Computed values

Within PBE0-D3(BJ), gaseous Zn(acac)2(NH2Me) (acac: acetylacetonato) is found to have a shortest Zn-O bond in the coordination sphere of the central atom of 1.968 angstrom, a d_max(Zn-O), center to ligand of 2.067 angstrom, a R(Zn-N), central atom-ligand of 2.109 angstrom, a central Zn atomic charge from intrinsic atomic orbitals of 1.52 e and a central-atom Zn charge from Bader charge analysis of 1.38 e.

gaseous [Zn(OEt)2]2 was studied in PBE0-D3(BJ), where its shortest Zn-O bond in the coordination sphere of the central atom equals 1.790 angstrom, its d_max(Zn-O), center to ligand equals 1.933 angstrom, its central Zn atomic charge from intrinsic atomic orbitals equals 1.47 e, its central-atom Zn charge from Bader charge analysis equals 1.29 e and its separation of the two central atoms equals 2.909 angstrom.

Within PBE0-D3(BJ), gaseous Zn(acac)2(CO) (acac: acetylacetonato) is found to have a shortest Zn-O bond in the coordination sphere of the central atom of 1.938 angstrom, a d_max(Zn-O), center to ligand of 1.941 angstrom, a R(Zn-C), central atom-ligand of 3.399 angstrom, a central Zn atomic charge from intrinsic atomic orbitals of 1.53 e and a central-atom Zn charge from Bader charge analysis of 1.39 e.

Within ωB97X-D3(BJ), gaseous Zn(OEt)2⁺ (doublet, cation of: diethoxozinc) is found to have a shortest central atom–ligand distance d(Zn–O) of 1.744 angstrom, a max. central atom-ligand distance d(Zn-O) of 1.893 angstrom and an O–Zn–O interatomic angle of 172 degrees.

Within ωB97X-D3(BJ), gaseous Zn(OH)(dmap)⁺ (doublet, rearranged, cation of: (1-dimethylamino-2-propoxo)(hydroxo)zinc) is found to have a minimum interatomic separation between Zn and O of 1.752 angstrom and a Zn–N interatomic distance of 4.562 angstrom.

hexagonal zinc oxide (ZnO) [P63mc, hexagonal] (wurtzite-type, sheared along [-12-10] on (10-10) with the remaining stresses relaxed to zero) was studied in DFT (r2SCAN), where its min. Zn-O distance at max. stress (neighbors defined at zero strain) equals 1.98 angstrom and its largest separation of initially neighbouring zinc and oxygen atoms at the highest stress reached equals 1.99 angstrom.